DFT results

* NiRuTeO6 (space group P-31c, #163): hybrid DFT (HSE06) largest magnitude of the magnetisation integrated over one Ni-centred atomic sphere 1.75 Bohr magnetons, largest magnitude of the magnetisation integrated over one Ru-centred atomic sphere 1.17 Bohr magnetons
* ScCrO2Cl2 (space group Pmm2, #25): hybrid DFT (HSE06) largest magnitude of the magnetisation integrated over one Cr-centred atomic sphere 2.51 Bohr magnetons
* Ba2VBr6 (space group P21/c): hybrid DFT (HSE06) largest magnitude of the magnetisation integrated over one V-centred atomic sphere 2.57 Bohr magnetons
* YFeF6 (space group Fm-3m, #225): hybrid DFT (HSE06) largest magnitude of the magnetisation integrated over one Fe-centred atomic sphere 4.16 Bohr magnetons
* Li4PbCoO6 (space group C2, #5): hybrid DFT (HSE06) largest magnitude of the magnetisation integrated over one Co-centred atomic sphere 1.07 Bohr magnetons
* RbCu2SnF8 (space group P-1, #2): hybrid DFT (HSE06) largest magnitude of the magnetisation integrated over one Cu-centred atomic sphere 0.42 Bohr magnetons
* Tl2AgMnCl6 (space group I4/m): hybrid DFT (HSE06) largest magnitude of the magnetisation integrated over one Mn-centred atomic sphere 4.14 Bohr magnetons, largest magnitude of the magnetisation integrated over one Ag-centred atomic sphere 0.19 Bohr magnetons
* chloromenite (Cu9O2(SeO3)4Cl6): hybrid DFT (HSE06) largest magnitude of the magnetisation integrated over one Cu-centred atomic sphere 0.76 Bohr magnetons, largest magnitude of the magnetisation integrated over one O-centred atomic sphere 0.12 Bohr magnetons, largest magnitude of the magnetisation integrated over one Cl-centred atomic sphere 0.11 Bohr magnetons
* CeNiSiH2 (space group P63/mmc): hybrid DFT (HSE06) largest magnitude of the magnetisation integrated over one Ce-centred atomic sphere 0.88 Bohr magnetons
* Sr2CoPtO6 (space group P21/c, #14): hybrid DFT (HSE06) largest magnitude of the magnetisation integrated over one Co-centred atomic sphere 3.02 Bohr magnetons, largest magnitude of the magnetisation integrated over one Pt-centred atomic sphere 0.44 Bohr magnetons, largest magnitude of the magnetisation integrated over one O-centred atomic sphere 0.21 Bohr magnetons
* Ba2N2At (space group C2/c): hybrid DFT (HSE06) largest magnitude of the magnetisation integrated over one N-centred atomic sphere 0.12 Bohr magnetons
* BiSc2IrO8 (space group Cmmm, #65): hybrid DFT (HSE06) largest magnitude of the magnetisation integrated over one Ir-centred atomic sphere 0.88 Bohr magnetons, largest magnitude of the magnetisation integrated over one O-centred atomic sphere 0.19 Bohr magnetons
* TiAuGa (space group Cmcm, #63): hybrid DFT (HSE06) largest magnitude of the magnetisation integrated over one Ti-centred atomic sphere 0.39 Bohr magnetons
* K2IrH6 (space group Fm-3m, #225): hybrid DFT (HSE06) largest magnitude of the magnetisation integrated over one Ir-centred atomic sphere 0.42 Bohr magnetons
* Cs2TlMn2Cl7 (space group I4/mmm, #139): hybrid DFT (HSE06) largest magnitude of the magnetisation integrated over one Mn-centred atomic sphere 4.46 Bohr magnetons
* Ag2MnAuCl8 (space group P-1, #2): hybrid DFT (HSE06) largest magnitude of the magnetisation integrated over one Mn-centred atomic sphere 3.79 Bohr magnetons